Calculated properties

Q: What does vdW-DF3-opt2 give for rock-salt InSe (#225) ((001)-plane biaxial strain: +0.75%) (remark: doubtful: the k-mesh, or the interpolation on it, may be too coarse)?
A: The mean atomic volume is 25.4 Å³ per atom.

Task: estimate the PET-OMat-S (machine-learned potential) result for CuRhAs (#216).
Answer: modulus of rigidity (Hill average) 13.22 GPa, Hill-averaged Young's modulus 38.40 GPa, elastic tensor component C11 137.3 GPa, elastic tensor component C12 130.7 GPa, elastic tensor component C44 30.10 GPa and polycrystalline Poisson's ratio ν (Hill average) 0.452